DFT results

We ran HSE06 hybrid DFT on O_i near the o-Hf₀.₅Zr₀.₅O₂(100)/a-SiO₂ interface (1.2 Å into amorphous SiO₂ from interface 1, bonded to 1 O + 1 Si at charge +2 and to 1 Hf + 1 Si at charge -2) (remark: one site in one model; this method missed its lab check) and found that its isotropic O-17 hyperfine coupling of the atom with the most spin (charge state -1) is -41.7 MHz.
When Ga replacing Si near the interface of SiO₂ on the polar Al₀.₂₅Ga₀.₇₅N surfaces (5.8 Å inside the a-SiO₂ layer, measured from interface 2 with the N-face (0001̄) of Al₀.₂₅Ga₀.₇₅N, site bonded to 4 O atoms) is calculated with HSE06 hybrid DFT (remark: one site in one model; this method missed its lab check), the isotropic O-17 hyperfine coupling of the atom with the most spin (charge state +2) is -54.2 MHz.
When O interstitial near the amorphous Al₂O₃/amorphous InGa₃Zn₂O₈ interface (in amorphous Al₂O₃, 5.4 Å away from interface 1, relaxed coordination 1 × Al + 1 × O in charge state 0 and 3 × Al in charge state -2) is calculated with HSE06 hybrid DFT (remark: one site in one model; this method missed its lab check), the isotropic O-17 hyperfine coupling of the atom with the most spin (charge state -1) is -46.0 MHz.
We ran HSE06 hybrid DFT on O interstitial near the amorphous HfO₂/amorphous InGa₃Zn₂O₈ interface (in amorphous HfO₂, 4.1 Å away from interface 2, relaxed coordination 2 × Hf + 1 × O in charge state 0 and 5 × Hf in charge state -2) (remark: one site in one model; its depth differs with its charge; this method missed its lab check) and found that its isotropic O-17 hyperfine coupling of the atom with the most spin (charge state -1) is -64.3 MHz.
We ran HSE06 hybrid DFT on In_Si near the a-SiO₂/a-InGaZnO₄ interface (0.2 Å deep in the a-SiO₂ layer measured from interface 1, bonded to 4 O) (remark: one site in one model; this method missed its lab check) and found that its isotropic O-17 hyperfine coupling of the atom with the most spin (charge state 0) is -26.0 MHz.
We ran HSE06 hybrid DFT on O interstitial near the amorphous HfO₂/amorphous In₂O₃ interface (in amorphous In₂O₃, 5.0 Å away from interface 2, relaxed coordination 2 × In + 1 × O in charge state +2 and 3 × In in charge state -2) (remark: one site in one model; the defect moves or rebonds away from this site; its depth differs with its charge; this method missed its lab check) and found that its isotropic O-17 hyperfine coupling of the atom with the most spin (charge state +1) is -54.3 MHz.
When H_i near the o-HfO₂(100)/a-SiO₂ interface (within amorphous SiO₂, 0.7 Å off interface 1, attached to 1 O in charge state q = +1, to 1 Si in charge state q = -1) is calculated with HSE06 hybrid DFT (remark: one site in one model; this method missed its lab check), the isotropic O-17 hyperfine coupling of the atom with the most spin (charge state 0) is -39.3 MHz.